| Compound | Symmetry | Case | Functional | Remark | Result |
|---|---|---|---|---|---|
| Sb | Im$\bar{3}$m, No. 229 | - | LDA | doubtful: it includes the strain energy of another functional's geometry | structural energy difference relative to the R$\bar{3}$m form 195.3 meV/atom |
| orthorhombic MnNiGe | - | - | optB88-vdW | - | net magnetization 0.99 μB/atom |
| MnFePt | P3m1, No. 156 | - | PBEsol | not the ground state | atomic volume 13.4 Å³/atom |
| half-Heusler MgAuSn | F-43m | +1.2% uniaxial strain along [110] | PBEsol | - | near-Fermi-level density of states (DOS, window half-width ≈ 0.2 eV) 0.344 states/eV per atom; Fermi-surface average of v$_{F}$ 9.873 10⁵ m/s; ΔE vs. the undeformed cell 0.953 meV/atom; σ$_{uniaxial}$ (tensile > 0) 1.107 GPa |